First-principles data

Task: estimate the MACE-MPA-0 (machine-learned potential) result for GaInO6Zn3 (space group R3m, No. 160) (uniaxially strained by +1% along [0001]).
Answer: strain energy 0.640 meV/atom and tension-positive uniaxial stress 1.670 GPa

Q: What does PET-MAD-S 1.6 (machine-learned potential) give for NiTi (space group P2_1/m, No. 11) (-3% biaxial strain parallel to (010))?
A: The strain energy is 12.67 meV/atom and the average in-plane normal stress (+ tensile, − compressive) is -5.092 GPa.

Task: estimate the DFT-LDA result for Na3LiS4 (space group P3m1) (+1% biaxial strain in the (0001) plane).
Answer: strain energy 0.772 meV/atom and average in-plane normal stress (+ tensile, − compressive) 0.862 GPa

Q: What does PET-OMat-S (machine-learned potential) give for FK3Te (space group Pm-3m, No. 221) (+2.4% biaxial strain parallel to (001))?
A: The strain energy is 4.421 meV/atom and the average in-plane normal stress (+ tensile, − compressive) is 0.878 GPa.

Q: What does GGA-PBEsol give for Ge2HfO8Zr (space group I-4, No. 82) (-1.5% biaxial strain parallel to (001))?
A: The strain energy is 7.433 meV/atom and the average in-plane normal stress (+ tensile, − compressive) is -7.462 GPa.

Q: What does PET-OMAD-S (machine-learned potential) give for LiInO2 (lithium indate) (space group I4_1/amd, No. 141) (+2.4% biaxial strain parallel to (001))?
A: The strain energy is 8.221 meV/atom and the average in-plane normal stress (+ tensile, − compressive) is 4.696 GPa.

Q: What does r2SCAN meta-GGA give for O6Si2Zr (space group C222, No. 21) (+3.6% biaxial strain parallel to (001))?
A: The strain energy is 13.67 meV/atom and the average in-plane normal stress (+ tensile, − compressive) is 3.683 GPa.

Task: estimate the PET-OMat-S+D3(BJ) (machine-learned potential) result for AsClMg2 (space group R3m, No. 160) (-3% biaxial strain parallel to (0001)).
Answer: strain energy 14.38 meV/atom and average in-plane normal stress (+ tensile, − compressive) -3.074 GPa

Task: estimate the GGA-PBE result for PtNi3Si4 (space group Pmc21) (+1.5% biaxial strain in the (001) plane) (remark: doubtful).
Answer: strain energy 3.838 meV/atom

Q: What does PET-OMAD-S (machine-learned potential) give for a 2D sheet of C (carbon) (uniaxial strain of -2% in the sheet plane, transverse to the shortest primitive vector)?
A: The strain energy is 11.16 meV/atom and the σ_2D (uniaxial, tensile positive) is -6.885 N/m.

Task: estimate the DFT-LDA result for CoLi2O4Rh (space group C2/m, No. 12) (-1.5% biaxial strain parallel to (100)) (remark: doubtful: it includes the strain energy of another functional's geometry).
Answer: strain energy -8.109 meV/atom

Task: estimate the PET-OMat-S (machine-learned potential) result for 4H-carborundum (+4.5% biaxial strain parallel to (0001)).
Answer: strain energy 67.98 meV/atom and average in-plane normal stress (+ tensile, − compressive) 20.84 GPa

Task: estimate the GGA-PBEsol result for HfTiO4 (hafnium titanate) (space group Pc, No. 7) (-1.6% biaxial strain parallel to (001)).
Answer: strain energy 5.994 meV/atom and average in-plane normal stress (+ tensile, − compressive) -5.700 GPa

Q: What does PET-OMat-S (machine-learned potential) give for MnPtTe2 (space group Pmma, No. 51) (uniaxially strained by -1% along [100])?
A: The strain energy is 0.694 meV/atom and the tension-positive uniaxial stress is -1.002 GPa.

Task: estimate the MACE-MPA-0 (machine-learned potential) result for GeSn (space group Pm, No. 6) (+1.12% shear deformation between [010] and [001]).
Answer: strain energy 0.181 meV/atom and shear stress component 0.180 GPa

Q: What does GGA-PBE give for 2H-copper indium oxide (+2.4% biaxial strain parallel to (0001))?
A: The strain energy is 8.477 meV/atom and the average in-plane normal stress (+ tensile, − compressive) is 3.835 GPa.

Task: estimate the MEAM (force field) result for CoFe3Ni8 (space group Pmmm, No. 47) (-2.4% biaxial strain parallel to (001)).
Answer: strain energy 12.48 meV/atom and average in-plane normal stress (+ tensile, − compressive) -7.675 GPa

Q: What does PET-OMat-S (machine-learned potential) give for CdS5SeZn5 (space group P3m1, No. 156) (-0.8% biaxial strain parallel to (10-10))?
A: The strain energy is 1.020 meV/atom and the average in-plane normal stress (+ tensile, − compressive) is -0.943 GPa.

Q: What does PET-OMat-S+D3(BJ) (machine-learned potential) give for AgAuTe (space group Cmcm, No. 63) (uniaxially strained by -3% along [001]) (remark: doubtful: it relaxed to a cell whose proportions differ from the given one's by over 8%)?
A: The strain energy is 0.692 meV/atom and the tension-positive uniaxial stress is -0.360 GPa.

Task: estimate the DFT-LDA result for rock-salt tin antimonide (space group Fm-3m, No. 225) (uniaxially strained by +1% along [111]).
Answer: strain energy 0.366 meV/atom and tension-positive uniaxial stress 0.405 GPa

Task: estimate the GGA-PBE result for cubic barium titanium oxide (+2% [001] uniaxial strain, lateral dimensions fixed).
Answer: strain energy 4.081 meV/atom and tension-positive uniaxial stress 5.003 GPa

Task: estimate the PBE+D3 result for Al4PSb3 (space group Pmm2, No. 25) (+1% biaxial strain parallel to (001)).
Answer: strain energy 1.510 meV/atom and average in-plane normal stress (+ tensile, − compressive) 0.881 GPa

Task: estimate the PET-OMAD-S (machine-learned potential) result for MoO6W (space group Imma, No. 74) (+3.6% [001] uniaxial strain, lateral dimensions fixed).
Answer: strain energy 5.837 meV/atom and tension-positive uniaxial stress 3.116 GPa

Q: What does PET-OMat-S (machine-learned potential) give for Pt3Zn3Sn2 (space group Pmm2) (-2.4% uniaxial strain along [100], other dimensions held)?
A: The strain energy is 5.927 meV/atom and the tension-positive uniaxial stress is -4.524 GPa.

Task: estimate the MEAM (force field) result for MnFeNi2 (space group Cmmm) (+2.4% biaxial strain in the (100) plane, other dimensions held).
Answer: strain energy 15.30 meV/atom and average in-plane normal stress (+ tensile, − compressive) 8.285 GPa

Q: What does PET-OMat-S (machine-learned potential) give for HfO4V (space group Pc, No. 7) (+2% biaxial strain parallel to (001))?
A: The strain energy is 9.339 meV/atom and the average in-plane normal stress (+ tensile, − compressive) is 6.709 GPa.

Task: estimate the r2SCAN meta-GGA result for SrRuO3 (space group I4/mcm) (-3% biaxial strain in the (001) plane) (remark: doubtful).
Answer: strain energy 23.48 meV/atom

Task: estimate the PET-OMAD-S (machine-learned potential) result for In2Ga3Al3N8 (space group Pm) (-1.5% biaxial strain in the (001) plane).
Answer: strain energy 6.161 meV/atom and average in-plane normal stress (+ tensile, − compressive) -5.654 GPa

Task: estimate the PET-OMAD-S (machine-learned potential) result for L12 AuPd3 (space group Pm-3m, No. 221) (-1% biaxial strain parallel to (110)).
Answer: strain energy 1.989 meV/atom and average in-plane normal stress (+ tensile, − compressive) -2.154 GPa

Task: estimate the MEAM (force field) result for L12 FePd3 (-1.2% biaxial strain parallel to (001)).
Answer: strain energy 2.041 meV/atom and average in-plane normal stress (+ tensile, − compressive) -1.968 GPa

Q: What does GGA-PBEsol give for Ag2TeO3 (silver(I) tellurite) (space group C2/m, No. 12) (uniaxially strained by -1% along [100])?
A: The strain energy is 0.190 meV/atom and the tension-positive uniaxial stress is -0.272 GPa.

Task: estimate the GGA-PBE result for O7ScSi2Y (space group C2, No. 5) (biaxially strained by +3% in the (010) plane, cell otherwise fixed).
Answer: strain energy 23.06 meV/atom and average in-plane normal stress (+ tensile, − compressive) 9.365 GPa